Calculated properties

With r²SCAN with HSE06 band edges, we obtain for an O vacancy in Mg4Sb2O9 [No. 165] (6f position, fractional coordinates 0.29, 0, 0.25, optimal growth conditions for forming this defect) a formation energy with Fermi level in mid gap of 1.98 eV.
With r²SCAN+rVV10, we obtain for electron self-trapping in tetradymite-type Bi2TeSe2 (remark: no self-trapped carrier was found) a trapping energy of 0.00 eV.
Calculations on the (210) α-Po surface (Po-terminated, with Po beneath) with r²SCAN+rVV10 yield a surface energy of 0.39 J/m2.
With HSE, we obtain for a pair made of a Se-on-As substitution and a Sn-on-Ga substitution in cubic GaAs a net spin moment (charge +2) of 0 μB and a net spin moment (charge 0) of 0 μB.
Calculations on a S vacancy in Cd4TeSe2S [No. 121] (growth conditions most conducive to defect formation) with r²SCAN+rVV10 with HSE06 band edges yield a formation energy with Fermi level at valence band top (charge +2) of -0.26 eV, a formation energy with Fermi level at valence band top (charge 0) of 1.21 eV, a formation energy with Fermi level at valence band top (charge -1) of 2.89 eV and a formation energy with Fermi level at valence band top (charge -2) of 4.79 eV.
Calculations on a Fe-on-Hf substitution in Hf3SnO8 [No. 3] (1c site (0.5, 0.5, 0)) with r²SCAN with HSE06 band edges (remark: further charges may be stable) yield a unpaired electrons (charge +2) of 4, a unpaired electrons (charge +1) of 3, a unpaired electrons (charge 0) of 4, a unpaired electrons (charge -1) of 5, a unpaired electrons (charge -2) of 4 and a unpaired electrons (charge -4) of 4.
Calculations on the (100) surface of Mg2WO5 [Cmcm] (ending in Mg2WO5 over Mg2WO5, from the bulk band edges) with HSE yield an ionization energy of 7.88 eV.
With r²SCAN with HSE06 band edges, we obtain for Mg on Ga's site in Ba4Ga2O7 [P21/c] (site 4e at 0.07 0.07 0.2) a zero phonon line (electron capture at charge 0) of 3.83 eV, a relaxation energy (electron capture at charge 0) of 1.39 eV, a mean phonon energy (electron capture at charge 0) of 45 meV, a lower bound on the Huang Rhys factor (electron capture at charge 0) of 30.9, a classical barrier to nonradiative capture (electron capture at charge 0) of 1.07 eV and an emission peak if radiative (electron capture at charge 0) of 2.44 eV.
Calculations on an As-on-Zr substitution in ordered Hf0.5Zr0.5O2 [No. 65] with r²SCAN with HSE06 band edges yield a transition level above valence band (+1/-1) of 2.69 eV and a transition level below conduction band (+1/-1) of 2.61 eV.
Calculations on a Sr-on-Ba substitution in orthorhombic BaF2 [No. 62] with r²SCAN with HSE06 band edges (remark: further charges may be stable) yield a zero phonon line (electron capture at charge +1) of 7.35 eV, a relaxation energy (electron capture at charge +1) of 2.71 eV, a mean phonon energy (electron capture at charge +1) of 46 meV, a lower bound on the Huang Rhys factor (electron capture at charge +1) of 58.7, a classical barrier to nonradiative capture (electron capture at charge +1) of 1.99 eV and an emission peak if radiative (electron capture at charge +1) of 4.64 eV.
With r²SCAN, we obtain for the (110) SrLaGa3 surface [No. 63] (La-terminated, with Sr beneath) an outer atoms move out from slab middle (La) of -0.34 Å.
Calculations on the (100) surface of Ni4GeSi3 [P21/m] (ending in GeSi over 4 Ni) with r²SCAN yield a work function of 4.84 eV.
Calculations on Nb on W's site in double perovskite Ba2MgWO6 [Fm-3m] with r²SCAN with HSE06 band edges (remark: further charges may be stable) yield a transition level above valence band (0/-1) of 0.97 eV and a transition level below conduction band (0/-1) of 3.35 eV.
With r²SCAN, we obtain for a neutral Hf vacancy in Ba4HfTi3O12 [No. 107] (in the hafnium-rich limit) (remark: Another defect let the crystal relax to a form that is 4 meV per atom lower, so the crystal is unstable at 0 K) a defect formation energy of 14.88 eV.
With r²SCAN with HSE06 band edges, we obtain for a Mn-on-Hf substitution in Hf2N2S [No. 71] (remark: further charges may be stable) a transition level above valence band (0/-1) of 0.60 eV, a transition level below conduction band (0/-1) of 2.60 eV, a transition level above valence band (-1/-2) of 1.98 eV and a transition level below conduction band (-1/-2) of 1.22 eV.
Calculations on a substitutionally disordered alloy of Zr2NiP1.5As0.5 [No. 194] with r²SCAN yield a volume of 16.4 Å³/atom.
With r²SCAN+rVV10, we obtain for the (10-1) ordered Ca3As1.5P0.5 surface [No. 14] (terminated by 2 Ca, with Ca beneath) an outer atoms move out from slab middle (Ca) of -0.47 Å.
Calculations on the (100) La6P3SeS2 surface [No. 12] (La2PSe-terminated, with La2PS beneath) with r²SCAN+rVV10 yield a work function of 2.72 eV.
With r²SCAN+rVV10, we obtain for InSn2SbTe5 [No. 36] an energy of formation of -0.25 eV/atom.
Calculations on a (010) slab of NaNpO2(CO3) [No. 31] (NaO2-terminated, with O beneath, from the bulk band edges) with r²SCAN yield an electron affinity of 2.37 eV.
Calculations on a F-on-Te substitution in Ag2Ga2Te3Se [No. 5] (2a site (0, 0.71, 0), most favorable growth conditions for the defect) with r²SCAN+rVV10 with HSE06 band edges yield a formation energy with Fermi level at valence band top (charge +1) of 1.18 eV, a formation energy with Fermi level at valence band top (charge 0) of 2.26 eV and a formation energy with Fermi level at valence band top (charge -1) of 2.67 eV.
Calculations on interstitial O in Bi6ZnO7(PO4)2 [No. 5] (growth conditions most conducive to defect formation) with r²SCAN with HSE06 band edges yield a formation energy with Fermi level in mid gap of 1.43 eV.
Calculations on the (10-11) Ba5Bi3 surface [No. 193] (Bi-terminated, with a half layer of Ba and Ba beneath, from the bulk band edges) with HSE yield an electron affinity of 2.97 eV.
With r²SCAN, we obtain for a dilute C-on-B substitution in CrB-type NiB (remark: with a chemical potential of 0.0 eV for the replaced atom) a heat of solution from its element of 2.08 eV.